Calculated properties

## Fe4Co3Ni (Cmmm, #65), uniaxial ε_[010] = +1.5%, ε⊥ = 0
r2SCAN meta-GGA results
density of states N(E) averaged over approximately EF ± 0.2 eV: 0.768 states/eV per atom
spin polarisation in the vicinity of the Fermi level: -65.38 %
max. atomic spin moment ms: 3.080 μ_B